DFT results

We ran PBEsol on Ta2WGe2 (space group P4/mbm) and found that its atomic volume is 15.8 Å³ per atom.